First-principles data

ωB97M(2)//PBE0-D3(BJ) predicts that the gas-phase reaction WCl4 + SiH4 → WHCl3 + SiH3Cl (remark: not checked against measurements) has a reaction enthalpy at 298 K of 22.1 kJ/mol.
HSE06 ΔSCF on r2SCAN+rVV10 geometries predicts that an F atom (bonded to Si of the surface) of reacted F2 (split into F (on Si) and CH3F (with CH3 from the slab, with no bond to the surface)) on α-cristobalite SiO2(101) surface with 2.4 OSi(CH3)3 and 2.4 OH groups per nm² (areal coverage of 0.61 per square nanometer) (remark: its lab check passed, but had no case like this; one of several forms of this termination; other products may be lower) has an EB(F 1s) (adsorbate-free surface E_vac = 0, calibrated to one experimental line) of 691.18 eV.
r2SCAN+rVV10 gives the reaction Hf(C2H5)2* + 2 F* → Hf vacancy + HfF2(C2H5)2(g) at a top Hf atom (originally bonded to 5 F and 1 O) on a-HfO2 with an areal fluorine density of 6.7×10¹⁴ cm⁻² (simulation cell with a 1.19 nm² cross-section parallel to the surface) (remark: not checked against measurements; a state may be metastable; one patch of a glass that a learned potential made; the surface is metastable, as it has a lower form) a desorption energy of the volatile etch product of 4.10 eV.
r2SCAN gives a Zn atom (bonded to 4 O; 2.88 Å from the defect) at interstitial H (charge -1; as H on metal; nearest metals Zn at 1.7 Å, In at 2.1 Å, Zn at 2.9 Å, In at 2.9 Å and Ga at 3.3 Å) in underdense amorphous InGaZnO4 of density 4.75 g/cm³ (remark: such values missed their lab check; a learned potential made the glass; usually not the lowest form at this charge) a ⁶⁷Zn quadrupolar coupling constant C_Q of 30.2 MHz and a quadrupole asymmetry parameter η of 0.30.
PBEsol gives magnesium-doped wurtzite ZnO (16.7% of cation sites) (zero pressure, one Zn40Mg8O48 SQS, single-domain state) (remark: the same calculation in r2SCAN+rVV10 missed its lab check) a piezoelectric strain constant d33 of 12.9 pm/V, a piezoelectric strain constant d31 of -6.3 pm/V, a piezoelectric strain constant d15 of -12.7 pm/V and a thin-film piezoelectric coefficient d33,f along c, substrate-clamped of 6.38 pm/V.
RPBE predicts that fcc Al Σ3 (771)/(113) [1-10] asymmetric tilt grain boundary (remark: the same calculation in r2SCAN missed its lab check) has a grain boundary energy per unit area of 0.238 J/m^2.
B2GP-PLYP-D3(BJ)//ωB97X-D3(BJ) predicts that the gas-phase dissociative ionization e⁻ + CuCp(PMe3) → Cu(PMe3)⁺ + Cp + 2 e⁻ (remark: not checked against measurements) has a thermodynamic threshold energy at 0 K of 8.98 eV.
rev-vdW-DF2 predicts that the band of the symmetric C-H stretch of CH3 bonded to N (6 modes per cell) at the reacting site after the step Si-H* + Hf(NMe2)4 → Si-Hf(NMe2)3* + HNMe2 on Si0.5Ge0.5(100)-(2×1) with the single dangling bond of every dimer atom passivated by H (cell covering 1.2 square nanometres) (remark: not checked against measurements; one random arrangement of the alloy; the product may have lower forms) has an absolute IR intensity A per cell (E-field perpendicular to the surface) of 63 km/mol.